DFT results

Task: estimate the r²SCAN+rVV10 result for the reaction Ni* + 2 HCl(g) + pyridine(g) → Ni vacancy holding 2 H + NiCl2(py)(g) (py = pyridine) at a top Ni atom (originally bonded to 5 O) on (100)-oriented NiO with a clean surface (1.38 nm² slab cell) (remark: not checked against measurements).
Answer: overall reaction energy per atom removed -0.79 eV

Q: What does ωB97M-V//r²SCAN+rVV10 give for the reaction Sn* + 4 F* + 3 CH3OH(g) → Sn vacancy + SnF(OCH3)3(g) + 3 HF(g) at a top Sn atom (originally bonded to 5 O and 1 F) on fluorinated rutile SnO2(110) (9.3 F/nm²) (1.29 nm² slab cell) (remark: r2SCAN+rVV10 missed its lab check on which materials etch; sensitive to the slab's thickness; the last uptake includes an O atom's return to its site)?
A: The overall reaction energy per atom removed is 6.78 eV.